Calculated properties

PBEsol predicts that the point defect N$_{\mathrm{O}}$ in La$_5$Si$_3$O (P6$_3$/mcm, hexagonal) (substitution level 1/4) has a D(E) averaged from about 0.4 eV below to about 0.4 eV above E$_F$ of 0.690 states/eV per atom.

HSE06 gives the point defect Ge$_{\mathrm{Ga}}$ (12-fold site) in Al$_8$Ga$_3$La$_3$ (Immm, orthorhombic) (substitution level 1/9) a D(E) averaged from about 0.4 eV below to about 0.4 eV above E$_F$ of 0.301 states/eV per atom.

BEEF-vdW predicts that MnPd$_2$Te$_4$ (I4$_1$/amd, tetragonal) has a D(E) averaged from about 0.4 eV below to about 0.4 eV above E$_F$ of 0.664 states/eV per atom, a spin polarization near the Fermi level of -12.72 % and a max. atomic spin moment m$_s$ of 3.113 μ_B.

LDA gives Sc3HfZn4 (P4/mmm) a D(E) averaged from about 0.4 eV below to about 0.4 eV above E$_F$ of 0.824 states/eV per atom.

r²SCAN gives WPd2Au2 (Cm) a D(E) averaged from about 0.4 eV below to about 0.4 eV above E$_F$ of 0.562 states/eV per atom and an enthalpy of mixing ΔH$_{mix}$ from the I4/m end members WPd$_4$ and WAu$_4$ of -106.5 meV atom⁻¹.

HSE06 predicts that the point defect Ca$_{\mathrm{Mo}}^{0}$ in Mo$_2$CaGe$_2$C (P4/mmm, tetragonal) (24-atom supercell) has a D(E) averaged from about 0.4 eV below to about 0.4 eV above E$_F$ of 0.303 states/eV per atom.

PBEsol predicts that the point defect Ga$_{\mathrm{Pb}}$ in plumbic oxide (PbO$_2$) (Pnma, orthorhombic) (substitution level 1/8) has a D(E) averaged from about 0.4 eV below to about 0.4 eV above E$_F$ of 0.698 states/eV per atom.

PBEsol gives the point defect Ru$_{\mathrm{Nb}}^{0}$ (14-fold site) in Ru$_2$MoNb$_3$ (P4/mmm, tetragonal) (24-atom supercell) a D(E) averaged from about 0.4 eV below to about 0.4 eV above E$_F$ of 0.851 states/eV per atom.

PBEsol gives Ga$_2$TaTi$_3$N$_2$ (P3m1, trigonal) a D(E) averaged from about 0.4 eV below to about 0.4 eV above E$_F$ of 0.441 states/eV per atom.

PBEsol gives the point defect V$_{\mathrm{Au}}^{0}$ in Ga$_3$AuSc$_2$ (P3m1, trigonal) (36-atom supercell) a D(E) averaged from about 0.4 eV below to about 0.4 eV above E$_F$ of 0.453 states/eV per atom.

r2SCAN+rVV10 gives the point defect V$_{\mathrm{Zn}}^{0}$ in ZnFe$_4$Ta (F-43m, cubic) (24-atom supercell) a D(E) averaged from about 0.4 eV below to about 0.4 eV above E$_F$ of 0.709 states/eV per atom, a spin polarization near the Fermi level of -16.96 %, a total magnetization of the cell of 27.4 μ_B and a max. atomic spin moment m$_s$ of 2.188 μ_B.

PBEsol predicts that the point defect Cu$_{\mathrm{Ru}}$ in RuMo$_3$ (Pm-3n, cubic) (substitution level 1/8) has a D(E) averaged from about 0.4 eV below to about 0.4 eV above E$_F$ of 1.025 states/eV per atom.

r2SCAN-L predicts that the point defect W$_{\mathrm{Ag}}$ in face-centered cubic metallic silver (substitution level 1/27) (remark: doubtful) has a D(E) averaged from about 0.4 eV below to about 0.4 eV above E$_F$ of 0.455 states/eV per atom.

OFR2 predicts that the point defect S$_{\mathrm{Se}}$ (site 2 of 4) in Pt$_3$TaSe$_8$ (P-3m1, trigonal) (substitution level 1/24) has a D(E) averaged from about 0.4 eV below to about 0.4 eV above E$_F$ of 0.244 states/eV per atom.

vdW-DF3-opt1 predicts that the point defect As$_{\mathrm{Nb}}$ in D022 niobium trialuminide (As doping level: 20%) has a D(E) averaged from about 0.4 eV below to about 0.4 eV above E$_F$ of 0.261 states/eV per atom.

r2SCAN+SOC predicts that Al$_2$YbSi$_2$ (P-3m1, trigonal) (remark: doubtful: the average over energy may be far from the value at the Fermi level itself, and can even change the other way) has a D(E) averaged from about 0.4 eV below to about 0.4 eV above E$_F$ of 2.084 states/eV per atom.

HSE06 predicts that a neutral Co vacancy in ZrCo3Ni3Ge6 (P31m) (39-atom cell) has a D(E) averaged from about 0.4 eV below to about 0.4 eV above E$_F$ of 0.353 states/eV per atom.

SOGGA predicts that a neutral Zn vacancy in Sr3ZnN (Pm-3m) (35-atom cell) has a D(E) averaged from about 0.4 eV below to about 0.4 eV above E$_F$ of 0.749 states/eV per atom.

PBEsol predicts that the point defect Co$_{\mathrm{Ni}}$ in Zn$_3$Ni$_2$Sr (P6/mmm, hexagonal) (substitution level 1/12) has a D(E) averaged from about 0.4 eV below to about 0.4 eV above E$_F$ of 0.524 states/eV per atom.

r2SCAN+rVV10 gives the point defect V$_{\mathrm{W}}^{0}$ (site 1 of 3) in W$_3$NbS$_3$Se$_5$ (Cm, monoclinic) (24-atom supercell) (remark: doubtful: the cell, or its vacuum, may be too small for this result) a D(E) averaged from about 0.4 eV below to about 0.4 eV above E$_F$ of 0.377 states/eV per atom.

HSE06 predicts that a neutral Sr vacancy in Sr3RuO6 (R-3) (40-atom cell) has a D(E) averaged from about 0.4 eV below to about 0.4 eV above E$_F$ of 0.146 states/eV per atom, a spin polarization near the Fermi level of 81.52 %, a total magnetization of the cell of 6 μ_B and a max. atomic spin moment m$_s$ of 1.163 μ_B.

r²SCAN gives the point defect Bi$_{\mathrm{Sn}}$ in SnAu$_2$Gd$_2$ (P4/mbm, tetragonal) (substitution level 1/6) a D(E) averaged from about 0.4 eV below to about 0.4 eV above E$_F$ of 0.475 states/eV per atom, a spin polarization near the Fermi level of -2.57 %, a total magnetization of the cell of 86.94 μ_B and a max. atomic spin moment m$_s$ of 7.120 μ_B.

N12 predicts that a neutral Ga-on-Zr antisite in LaZr2Ga2 (I4/mmm) (25-atom cell) has a D(E) averaged from about 0.4 eV below to about 0.4 eV above E$_F$ of 1.079 states/eV per atom.

r2SCAN+SOC predicts that the point defect Hf$_{\mathrm{Zr}}$ (3-fold site) in Zr$_3$GeN$_2$ (P6$_3$/mmc, hexagonal) (substitution level 1/18) has a D(E) averaged from about 0.4 eV below to about 0.4 eV above E$_F$ of 0.331 states/eV per atom.